Task: estimate the DFT-r2SCAN result for NaSr3IrO6 in R-3c.
Answer: electric field gradient (EFG) V_zz at sodium nuclei -1.61 ×10²¹ V/m², electric field gradient asymmetry η at the sodium nucleus 0.21, magnitude of the Na quadrupole coupling constant 4.05 MHz, maximum sodium nuclear quadrupole resonance (NQR) frequency 2.04 MHz, electric field gradient (EFG) V_zz at strontium nuclei -6.51 ×10²¹ V/m² and electric field gradient asymmetry η at the strontium nucleus 0.43